First-principles data

Formula; Symmetry; Case; Method; Remark; Result
CdCu₂HfSe₄; I4̄2m, No. 121; +0.5% [001] uniaxial strain; MACE-MPA-0 (machine-learned potential); -; "energy relative to the unstrained structure 0.061 meV atom⁻¹; σ (uniaxial, tension positive) 0.159 GPa"
Cu₂HgSnTe₄; Fmm2, No. 42; -; SevenNet-l3i5 (machine-learned potential); -; cell volume per atom 31.2 Å³ per atom
CoOPSi; Pmc2₁, No. 26; -; PET-OMat-S (machine-learned potential); -; frequency of the lowest Γ-point optical mode (negative values denote imaginary frequencies) 62.19 1/cm
CaF₆Te; C2/m, No. 12; -; HSE12; -; calculated VBM–CBM gap 6.13 eV
MgZr6Al; Amm2; -; EAM (force field); -; "G_VRH 27.01 GPa; Hill-averaged Young's modulus 74.02 GPa; highest Γ-point phonon frequency of the simulation cell 300.3 1/cm; relative energy E_rel (reference: P4/mmm ordering) -1.643 meV atom⁻¹; Poisson's ratio (Voigt–Reuss–Hill average) 0.370; isotropic aggregate VP 4.863 km s⁻¹"
Al₉Mo₄NiRu₂; P4mm, No. 99; -; HSE12s; -; electronic DOS in a window of about ±0.4 eV centered on the Fermi energy 0.306 states/eV per atom
La₂MgO₅Pb; Immm, No. 71; -; DFT (r2SCAN); -; cell volume per atom 15.2 Å³ per atom
MnHgSSe; P3m1; -; MACE-MPA-0 (machine-learned potential); not the ground state; "G_VRH 10.40 GPa; Hill-averaged Young's modulus 28.91 GPa; elastic stiffness c11 55.88 GPa; elastic stiffness c12 38.49 GPa; elastic stiffness c13 32.47 GPa; elastic stiffness c33 74.48 GPa"
HfZrVSe6; R3; on the lattice of HfZrVS6; HSE06+D3(BJ); -; max. atomic spin moment ms 1.704 Bohr magnetons
Al₂Co₄FeMo; R3̄m, No. 166; -; DFT (PBEsol); doubtful: two programs disagree under PBEsol; spin polarisation near the Fermi level 23.78 %
Au4In3Sn3; P3m1; -; MS2; doubtful: it includes the strain energy of another functional's geometry; E_f -0.24 eV per atom
VS2H; R3m; -; DFT (LDA); -; calculated Eg (direct) 1.996 eV